We ran scalar-relativistic LDA on an isolated neutral C–Ta atom pair (lowest state found, referenced to the free atoms) (remark: not checked against measurements) and found that its interatomic potential energy U(r) at r = 0.2 Å is 6988.9 eV, its interatomic potential energy U(r) at r = 0.25 Å is 4246.3 eV, its interatomic potential energy U(r) at r = 0.3 Å is 2762.6 eV, its interatomic potential energy U(r) at r = 0.35 Å is 1863.2 eV, its interatomic potential energy U(r) at r = 0.4 Å is 1287.2 eV and its interatomic potential energy U(r) at r = 0.45 Å is 911.5 eV.
We ran scalar-relativistic PBE0 on an isolated neutral Ge–Hf atom pair (lowest state found, referenced to the free atoms) (remark: not checked against measurements) and found that its interatomic potential energy U(r) at r = 0.8 Å is 460.2 eV and its interatomic potential energy U(r) at r = 0.9 Å is 279.6 eV.
We ran scalar-relativistic PBE0 on an isolated neutral Na–Sb atom pair (lowest state found, referenced to the free atoms) (remark: not checked against measurements) and found that its interatomic potential energy U(r) at r = 0.5 Å is 1080.5 eV, its interatomic potential energy U(r) at r = 0.6 Å is 620.8 eV, its interatomic potential energy U(r) at r = 0.7 Å is 383.9 eV, its interatomic potential energy U(r) at r = 0.8 Å is 246.8 eV, its interatomic potential energy U(r) at r = 0.9 Å is 155.5 eV and its interatomic potential energy U(r) at r = 1 Å is 97.94 eV.
We ran scalar-relativistic LDA on an isolated neutral K–Mo atom pair (lowest state found, referenced to the free atoms) (remark: not checked against measurements) and found that its interatomic potential energy U(r) at r = 2 Å is 1.837 eV, its interatomic potential energy U(r) at r = 2.2 Å is 0.592 eV, its interatomic potential energy U(r) at r = 2.4 Å is -0.117 eV, its interatomic potential energy U(r) at r = 2.6 Å is -0.585 eV, its interatomic potential energy U(r) at r = 2.8 Å is -0.868 eV and its interatomic potential energy U(r) at r = 3 Å is -1.008 eV.
We ran scalar-relativistic r2SCAN on an isolated neutral K–Zn atom pair (lowest state found, referenced to the free atoms) (remark: not checked against measurements) and found that its interatomic potential energy U(r) at r = 0.5 Å is 1087.9 eV, its interatomic potential energy U(r) at r = 0.6 Å is 578.5 eV, its interatomic potential energy U(r) at r = 0.7 Å is 327.3 eV, its interatomic potential energy U(r) at r = 0.8 Å is 199.5 eV, its interatomic potential energy U(r) at r = 0.9 Å is 128.5 eV and its interatomic potential energy U(r) at r = 1 Å is 85.15 eV.
When an isolated neutral H–Zn atom pair (lowest state found, referenced to the free atoms) is calculated with scalar-relativistic Hartree-Fock (remark: not checked against measurements), the interatomic potential energy U(r) at r = 0.05 Å is 5920.4 eV, the interatomic potential energy U(r) at r = 0.07 Å is 3725.0 eV, the interatomic potential energy U(r) at r = 0.1 Å is 2193.3 eV, the interatomic potential energy U(r) at r = 0.125 Å is 1539.7 eV, the interatomic potential energy U(r) at r = 0.15 Å is 1132.0 eV and the interatomic potential energy U(r) at r = 0.2 Å is 659.5 eV.
We ran scalar-relativistic MP2 on an isolated pair of neutral P and In atoms (lowest electronic state found, relative to the separate atoms) (remark: not checked against measurements) and found that its interatomic potential energy U(r) at r = 2 Å is -0.396 eV and its interatomic potential energy U(r) at r = 2.2 Å is -1.189 eV.
We ran scalar-relativistic ωB97M-V on an isolated neutral Pd–Cs atom pair (lowest state found, referenced to the free atoms) (remark: not checked against measurements) and found that its interatomic potential energy U(r) at r = 0.8 Å is 700.7 eV, its interatomic potential energy U(r) at r = 0.9 Å is 445.9 eV, its interatomic potential energy U(r) at r = 1 Å is 280.6 eV, its interatomic potential energy U(r) at r = 1.1 Å is 176.4 eV, its interatomic potential energy U(r) at r = 1.2 Å is 111.3 eV and its interatomic potential energy U(r) at r = 1.3 Å is 70.64 eV.
We ran scalar-relativistic ωB97M-V on an isolated neutral Be–Ca atom pair (lowest state found, referenced to the free atoms) (remark: not checked against measurements) and found that its interatomic potential energy U(r) at r = 1.3 Å is 10.15 eV, its interatomic potential energy U(r) at r = 1.4 Å is 7.905 eV, its interatomic potential energy U(r) at r = 1.5 Å is 6.365 eV, its interatomic potential energy U(r) at r = 1.6 Å is 5.218 eV, its interatomic potential energy U(r) at r = 1.8 Å is 3.573 eV and its interatomic potential energy U(r) at r = 2 Å is 2.562 eV.
When an isolated neutral Ca–Zr atom pair (lowest state found, referenced to the free atoms) is calculated with scalar-relativistic LDA (remark: not checked against measurements), the interatomic potential energy U(r) at r = 0.6 Å is 822.3 eV, the interatomic potential energy U(r) at r = 0.7 Å is 503.7 eV, the interatomic potential energy U(r) at r = 0.8 Å is 314.9 eV, the interatomic potential energy U(r) at r = 0.9 Å is 196.4 eV, the interatomic potential energy U(r) at r = 1 Å is 126.6 eV and the interatomic potential energy U(r) at r = 1.1 Å is 82.87 eV.
We ran scalar-relativistic MP2 on an isolated neutral Ba–Bi atom pair (lowest state found, referenced to the free atoms) (remark: not checked against measurements) and found that its interatomic potential energy U(r) at r = 0.45 Å is 6808.3 eV, its interatomic potential energy U(r) at r = 0.5 Å is 4962.3 eV, its interatomic potential energy U(r) at r = 0.6 Å is 2753.6 eV, its interatomic potential energy U(r) at r = 0.7 Å is 1610.2 eV, its interatomic potential energy U(r) at r = 0.8 Å is 996.4 eV and its interatomic potential energy U(r) at r = 0.9 Å is 631.9 eV.
When an isolated neutral Sc–Rh atom pair (lowest state found, referenced to the free atoms) is calculated with scalar-relativistic ωB97M-V (remark: not checked against measurements), the interatomic potential energy U(r) at r = 0.6 Å is 930.0 eV, the interatomic potential energy U(r) at r = 0.7 Å is 529.7 eV, the interatomic potential energy U(r) at r = 0.8 Å is 300.4 eV, the interatomic potential energy U(r) at r = 0.9 Å is 174.7 eV, the interatomic potential energy U(r) at r = 1 Å is 103.6 eV and the interatomic potential energy U(r) at r = 1.1 Å is 61.48 eV.